DFT results

monoclinic RhNi<sub>2</sub>Mg<sub>8</sub> (C2/m, No. 12) by r²SCAN -> plasma frequency 4.49 eV, rms Fermi velocity 5.90 ×10⁵ m/s, resistivity times mean free path 15.2 ×10⁻¹⁶ Ω m², lowest plasma frequency 4.08 eV, highest plasma frequency 4.69 eV, resistivity times mean free path along best axis 13.9 ×10⁻¹⁶ Ω m²